Simulation summary

We ran HSE06 hybrid DFT on Hf on Ge's site next to N on O's site in alpha-quartz GeO2 (P3121) (charge +1, spin 1, about C1 symmetry, nucleus: Ge with 3 O at 1.73 Å and 1 N at 1.90 Å, 1.9 Å from the atom with the most spin) and found that its nuclear quadrupole coupling constant C_Q of ⁷³Ge is -20.4 MHz, its nuclear quadrupole coupling asymmetry η is 0.73, its spin-up minus spin-down electron count in the atom's Voronoi cell is 0.000 electrons, its site-projected net spin of s character (PAW sphere) is -0.010 electrons, its site-projected net spin of p character (PAW sphere) is -0.019 electrons and its atomic d spin population ρ_d (PAW sphere) is 0.012 electrons.